DFT results

* monoclinic Ga2O3, Na substituting for Ga (NaGa), octahedral Ga site, neutral, averaged over directions: r2SCAN + T-matrix and Boltzmann transport (remark: this method missed its lab check; rough, as an atom is too loosely held to be harmonic) threshold defect concentration (lowering the lattice thermal conductivity at 300 K by 10%) 7.8e+18 cm⁻³, threshold defect concentration (lowering the lattice thermal conductivity at 300 K by 50%) 1.4e+20 cm⁻³
* ZnInGaO4 (space group R3m), Al at an interstitial site (Al_{i}), ordered model, charge +3, no free-carrier scattering, averaged over directions: r2SCAN + T-matrix and Boltzmann transport (remark: this method missed its lab check on dopants that give free carriers; the defect's scattering is probably a little low; the real, disordered material conducts heat much less well) threshold defect concentration (lowering the lattice thermal conductivity at 300 K by 10%) 1.2e+19 cm⁻³, threshold defect concentration (lowering the lattice thermal conductivity at 300 K by 50%) 2.1e+20 cm⁻³
* C (space group Fd-3m), Ba on C's site, charge -2, no free-carrier scattering: r2SCAN + T-matrix and Boltzmann transport (remark: this method missed its lab check on dopants that give free carriers) threshold defect concentration (lowering the lattice thermal conductivity at 300 K by 10%) 1.1e+18 cm⁻³, threshold defect concentration (lowering the lattice thermal conductivity at 300 K by 50%) 1.4e+19 cm⁻³